Simulation summary

Task: estimate the PBEsol result for Si: silicon with 1 C and 2 N added, and 1 Si removed, structure 0b1008.
Answer: energy relative to the initial configuration -0.28 eV

Q: What does PBEsol give for HfO2: monoclinic HfO2 with 2 N and 1 O added, structure 9dea68?
A: The energy relative to the initial configuration is 0.34 eV.